Computed values

r2SCAN meta-GGA run on Ag2BiInS4 in Pmn2_1, mercury substituting for indium (Hg_{In}), 1 in 4 finished: substitutional energy = 2.21 eV
HSE06 hybrid DFT run on triiron aluminide, (10-10) film, about 9 Å thick ({10-10} on the underlying hexagonal axes), with Ru for the outermost Fe finished: density of states within about 0.2 eV of the Fermi energy = 0.315 states/eV per atom, degree of spin polarisation around EF = -18.82 %, max. atomic spin moment ms = 3.009 μB
HSE06 hybrid DFT run on Ge2Sn(001) surface in I4_1/amd, 4.5 Å film, hydrogen-capped finished: conduction band minimum below the vacuum level = 2.64 eV
N12 run on AgInMgSSe2 in Cm finished: K0 = 50 GPa
DFT (PBEsol) run on Cs2IrCl4Br2 in I4/mmm, (100) surface, 11.1 Å film finished: work function Φ = 5.97 eV
DFT (PBEsol) run on Co2Ge2U in Cmmm, silicon substituting for germanium (Si_{Ge}) (site 1 of 2), 1 in 12 finished: density of states within about 0.4 eV of the Fermi energy = 1.629 states/eV per atom, degree of spin polarisation around EF = 9.66 %, net magnetic moment of the simulation cell (spin only) = 8.06 μB, max. atomic spin moment ms = 1.441 μB
MACE-MPA-0 (machine-learned potential) run on Al2PAs in I-42d, (110) surface, 7.9 Å film finished: surface energy σ = 0.73 J m-2
BEEF-vdW run on Ti2RhN in R-3m, (11-20) surface, 8.7 Å film (remark: doubtful: it includes the strain energy of another functional's geometry) finished: surface energy σ = 2.18 J m-2
HSE06 hybrid DFT run on GaLa5Pd2 in Fmmm, neutral gallium vacancy (V_{Ga}), 32-atom cell (remark: doubtful: the average over energy may be far from the value at the Fermi level itself, and can even change the other way) finished: density of states within about 0.4 eV of the Fermi energy = 0.859 states/eV per atom
DFT (PBEsol) run on MgO4Ti2 in Cmcm finished: K0 = 205 GPa
DFT (PBEsol) run on BaCu in R-3m, lanthanum substituting for barium (La_{Ba}), 1 in 14 finished: substitutional energy = 0.15 eV
DFT (PBEsol) run on Ta2VW3 in P4/mmm finished: elastic stiffness constant C33 = 382.7 GPa, elastic stiffness constant C44 = 56.98 GPa, νH = 0.376, polycrystalline longitudinal elastic wave velocity vl = 4.583 km/s, transverse sound velocity vt of the polycrystalline aggregate = 2.046 km/s, Debye temperature (elastic) = 274.1 K
r2SCAN meta-GGA run on Zr6CuGa2 in P-62m finished: density of states within about 0.4 eV of the Fermi energy = 1.048 states/eV per atom
r2SCAN meta-GGA run on manganese mononitride(100) surface in I4/m, 11.1 Å film (remark: doubtful) finished: density of states within about 0.2 eV of the Fermi energy = 0.416 states/eV per atom, degree of spin polarisation around EF = 11.96 %, max. atomic spin moment ms = 3.335 μB
DFT (PBEsol) run on zinc orthotitanate in Fd-3m, neutral zinc vacancy (V_{Zn}), 28-atom cell (remark: doubtful: the moment doesn't fit the electron count, so bands are partly filled on this k-mesh) finished: net magnetic moment of the simulation cell (spin only) = 1.833 μB, max. atomic spin moment ms = 0.112 μB
HSE06 hybrid DFT run on Bi5S3SbTe6, neutral sulfur vacancy (V_{S}) (site 1 of 3) in a sheet, 30-atom cell (remark: doubtful: the cells may differ in a second way, such as a distortion that only some of them made, so their differences needn't come from the stated change) finished: conduction band minimum below the vacuum level = 4.08 eV